Calculated properties

V_O+H near the SiO2/4H-SiC polar-face interfaces, 0.7 Å into the amorphous SiO2 from interface 2, the C face, (000-1), of 4H-SiC against SiO2 / HSE (remark: one site in one model) / net spin polarization N↑ − N↓ in charge state +1 0.00 μB / d(H–C), shortest bond of the H atom, q = +1 1.100 Å / intrinsic atomic orbital (IAO) partial charge of H in charge state +1 0.17 e
the reaction N2* → 2 N* on Rh(100) / r²SCAN+rVV10//rev-vdW-DF2 (remark: not checked against measurements) / reaction energy with each species adsorbed separately -0.47 eV
rhombohedral dibismuth triselenide, O on the Se site, on the 6c site with 3 Bi neighbours at a mean 2.85 Å / r²SCAN+rVV10 / net atomic charge of O from Bader analysis, defect charge state 0 -1.19 e
InP (F-43m), N on P's site at the P core of the 30° Shockley partial, Burgers vector 1/6⟨112⟩, line along ⟨110⟩, glide plane (111), core structure: glide set, with its core atoms paired along the line, one defect per 16.7 Å of line / r²SCAN (remark: this method missed its lab check in Si) / binding energy to the dislocation in charge state 0 (positive = attractive) 0.49 eV